Computed values

In2Al4As5Sb [P3m1, #156], biaxially strained by +1% in the (0001) plane
functional: rSCAN
electron effective mass: 0.10 m₀

Sb2TeO6 [Aea2, #41]
functional: DFT-r2SCAN
electron effective mass: 0.49 m₀